DFT results

- In₂Se₃ monolayer (α-In₂Se₃ type), +4% in-plane biaxial strain, coherent polarization reversal, lattice parameters held fixed: r2SCAN+rVV10 (remark: not checked against measurements) switching barrier 102.89 meV per 5-atom cell
- In₂S₃ monolayer (α-In₂Se₃ prototype), +4% in-plane biaxial strain, coherent polarization reversal, lattice parameters held fixed: HSE06 on r2SCAN+rVV10 geometries (remark: not checked against measurements; not at this method's own saddle) switching barrier 145.78 meV per 5-atom cell